Computed values

Calculations on FeIn2S4 (iron indium sulfide) in I-4 with DFT-PBEsol yield a heat of formation of -0.44 eV/atom.

Calculations on KSnP (potassium tin phosphide) in P63mc with DFT-PBEsol yield a heat of formation of -0.37 eV/atom.

With DFT (LDA), we obtain for CsHg2InTe4 (cesium mercury indium telluride) in I222 (remark: doubtful: it includes the strain energy of another functional's geometry) a heat of formation of -0.34 eV/atom.

With WC, we obtain for Zr3N (zirconium nitride) in P6322 (remark: doubtful: it includes the strain energy of another functional's geometry) a heat of formation of -1.14 eV/atom.

With DFT-PBEsol, we obtain for the Hf-Fe-Rh-Al compound HfFeRhAl in F-43m a heat of formation of -0.75 eV/atom.

With GAM, we obtain for Y2FeC (yttrium iron carbide) in Immm (ferromagnetic order) (remark: doubtful) a heat of formation of 0.24 eV/atom.

Calculations on V4C2SnPb in P-6m2 with SCAN+rVV10 (remark: doubtful: it includes the strain energy of another functional's geometry) yield a heat of formation of -0.36 eV/atom.

Calculations on the Sr-Pd-Al compound SrPdAl2 in P21/m with DFT-r2SCAN yield a heat of formation of -0.67 eV/atom.

With MACE-MPA-0 (machine-learned potential), we obtain for K2Li2SrP2 (potassium lithium strontium phosphide) in R-3m a heat of formation of -0.60 eV/atom.

Calculations on BeMnO2 (beryllium manganese oxide) in I-42d with DFT-r2SCAN (remark: not the ground state) yield a heat of formation of -2.36 eV/atom.

With DFT-PBEsol, we obtain for the Mo-Cu-Ru-Ni compound MoCu3RuNi3 in Aem2 a heat of formation of 0.15 eV/atom.

Calculations on TlGaSeTe in P-6m2 with r2SCAN+D3(BJ) yield a heat of formation of -0.30 eV/atom.

With N12, we obtain for the Be-Ti-Ir-Al compound BeTiIrAl in F-43m a heat of formation of -0.68 eV/atom.

With DFT (LDA), we obtain for La2Ni4ZnTl3 in P-4m2 (remark: doubtful: it includes the strain energy of another functional's geometry) a heat of formation of -0.16 eV/atom.

Calculations on GeZrTi2O8 in P422 with DFT-PBEsol yield a heat of formation of -2.68 eV/atom.

Calculations on NaZnCdInS4 in P1 (P1 ordering, 80% unlike pairs) with DFT-r2SCAN yield a heat of formation of -0.91 eV/atom.